| crystal | system | functional | remark | result |
|---|---|---|---|---|
| amorphous InGaZnO4 | O atom (bonded to 2 In, 1 Ga and 1 Zn; 2.86 Å from the defect) at an O vacancy holding one H (charge -1; as H on metal; the missing O was bonded to 2 Ga and 1 Zn; nearest metals Ga at 1.9 Å, Zn at 2.1 Å, Ga at 2.7 Å, Ga at 3.1 Å and Zn at 3.4 Å) | LAK on r²SCAN geometries | such values missed their lab check; a learned potential made the glass; it may ionize in a larger cell; metals trap two of the electrons, and in HSE06 such forms are almost never as stable as charge +1 | nuclear quadrupole coupling constant C_Q of ¹⁷O 2.21 MHz |
| non-crystalline Ga2O3 | O atom (bonded to 4 Ga at 1.85 to 2.10 Å), defect-free, quenched sample 4 | HSE06 on r²SCAN geometries | such values missed their lab check; a learned potential made the glass | nuclear quadrupole coupling constant C_Q of ¹⁷O 2.87 MHz |
| amorphous 4:2:3 indium-gallium-zinc oxide | O atom (bonded to 2 In, 1 Ga and 1 Zn; 3.81 Å from the defect) at an O vacancy (charge 0; the missing O was bonded to 3 In and 1 Zn; nearest metals Zn at 1.8 Å, In at 2.1 Å, In at 2.6 Å, In at 2.7 Å and Ga at 3.1 Å) | LAK on r²SCAN geometries | such values missed their lab check; a learned potential made the glass | nuclear quadrupole coupling constant C_Q of ¹⁷O 1.50 MHz |
| amorphous 1:4:1 indium-gallium-zinc oxide | O atom (bonded to 3 Ga at 1.83 to 1.98 Å), defect-free, quenched sample 1 | r²SCAN with semicore states | such values missed their lab check; a learned potential made the glass | nuclear quadrupole coupling constant C_Q of ¹⁷O 4.91 MHz |
| amorphous 2:2:1 indium-gallium-zinc oxide | O atom (bonded to 1 In and 2 Ga at 1.82 to 2.31 Å), defect-free, quenched sample 2 | HSE06 on r²SCAN geometries | such values missed their lab check; a learned potential made the glass; the sign means little, as η is near 1 | nuclear quadrupole coupling constant C_Q of ¹⁷O 3.86 MHz |
| amorphous 5:1:3 indium-gallium-zinc oxide | O atom (bonded to 2 In and 2 Zn; 3.55 Å from the defect) at interstitial H (charge -1; as H on metal; nearest metals Zn at 1.7 Å, Zn at 1.8 Å, Zn at 1.9 Å, In at 3.3 Å and In at 3.3 Å) | LAK on r²SCAN geometries | such values missed their lab check; a learned potential made the glass; usually not the lowest form at this charge | nuclear quadrupole coupling constant C_Q of ¹⁷O 2.09 MHz |
| amorphous 1:1:2 indium-gallium-zinc oxide | O atom (bonded to 1 In and 2 Ga at 1.87 to 2.16 Å), defect-free, quenched sample 4 | r2SCAN | such values missed their lab check; a learned potential made the glass | nuclear quadrupole coupling constant C_Q of ¹⁷O 6.09 MHz; quadrupole asymmetry parameter η 0.53 |
| amorphous 1:3:6 indium-gallium-zinc oxide | O atom (bonded to 1 In, 1 Ga and 2 Zn at 1.85 to 2.24 Å), defect-free, quenched sample 2 | HSE06 on r²SCAN geometries | such values missed their lab check; a learned potential made the glass | nuclear quadrupole coupling constant C_Q of ¹⁷O -2.16 MHz |
| amorphous 1:3:2 indium-gallium-zinc oxide | O atom (bonded to 1 Ga and 2 Zn at 1.85 to 1.93 Å), defect-free, quenched sample 2 | HSE06 on r²SCAN geometries | such values missed their lab check; a learned potential made the glass | nuclear quadrupole coupling constant C_Q of ¹⁷O 4.23 MHz |
| amorphous In-Ga-O with In:Ga = 2:1 | O atom (bonded to 3 In at 2.07 to 2.21 Å), defect-free, quenched sample 1 | HSE06 on r²SCAN geometries | such values missed their lab check; a learned potential made the glass | nuclear quadrupole coupling constant C_Q of ¹⁷O 4.11 MHz |
| amorphous 1:1:4 indium-gallium-zinc oxide | O atom (bonded to 1 Ga and 2 Zn; 2.91 Å from the defect) at an O vacancy holding one H (charge -1; as H on metal; the missing O was bonded to 4 Zn; nearest metals Zn at 1.1 Å, Zn at 1.6 Å, Zn at 2.2 Å, Zn at 3.2 Å and Zn at 3.3 Å) | r2SCAN | such values missed their lab check; a learned potential made the glass; metals trap two of the electrons, and in HSE06 such forms are almost never as stable as charge +1; includes a lasting rearrangement of the glass | nuclear quadrupole coupling constant C_Q of ¹⁷O -4.77 MHz; quadrupole asymmetry parameter η 0.34 |
| non-crystalline In2O3 | O atom (bonded to 3 In; 3.28 Å from the defect) at interstitial H (charge -1; as a hydroxyl; nearest metals In at 2.5 Å, In at 2.5 Å, In at 2.6 Å, In at 2.8 Å and In at 2.8 Å) | LAK on r²SCAN geometries | such values missed their lab check; a learned potential made the glass; it may ionize in a larger cell; metals trap two of the electrons, and in HSE06 such forms are almost never as stable as charge +1; includes a lasting rearrangement of the glass | nuclear quadrupole coupling constant C_Q of ¹⁷O 3.65 MHz |
| amorphous 3:1:2 indium-gallium-zinc oxide | O atom (bonded to 2 In and 1 Zn; to 2 In and 2 Zn without the defect; 3.29 Å from the defect) at an O vacancy (charge +2; the missing O was bonded to 2 In and 1 Ga; nearest metals Ga at 2.4 Å, In at 2.6 Å, Ga at 3.2 Å, In at 3.3 Å and Zn at 3.4 Å) | HSE06 on r²SCAN geometries | such values missed their lab check; a learned potential made the glass | nuclear quadrupole coupling constant C_Q of ¹⁷O 3.99 MHz |
| amorphous In-Zn-O with In:Zn = 1:3 | O atom (bonded to 1 In and 3 Zn; 3.90 Å from the defect) at interstitial H (charge +1; as a hydroxyl; nearest metals Zn at 2.4 Å, Zn at 2.5 Å, Zn at 2.6 Å, In at 2.7 Å and Zn at 2.8 Å) | HSE06 on r²SCAN geometries | such values missed their lab check; a learned potential made the glass; includes a lasting rearrangement of the glass | nuclear quadrupole coupling constant C_Q of ¹⁷O 1.90 MHz |
| amorphous Ga-Zn oxide (Ga:Zn = 2:1) | O atom (bonded to 2 Ga at 1.82 to 1.83 Å), defect-free, quenched sample 2 | LAK on r²SCAN geometries | such values missed their lab check; a learned potential made the glass | nuclear quadrupole coupling constant C_Q of ¹⁷O 5.25 MHz |
| amorphous In-Ga-Zn oxide (In:Ga:Zn = 2:3:1) | O atom (bonded to 1 In and 2 Ga; 1.77 Å from the defect) at interstitial H (charge -1; as a hydroxyl; nearest metals Ga at 2.4 Å, In at 2.6 Å, Ga at 2.6 Å, In at 3.0 Å and Zn at 3.1 Å) | HSE06 on r²SCAN geometries | such values missed their lab check; a learned potential made the glass; metals trap two of the electrons, and in HSE06 such forms are almost never as stable as charge +1 | nuclear quadrupole coupling constant C_Q of ¹⁷O -3.42 MHz |